Simulation summary

According to revPBE, ordered Hf₀.₅Ti₀.₅O₂ (space group #115) has an average volume per atom of 11.0 Å³ per atom.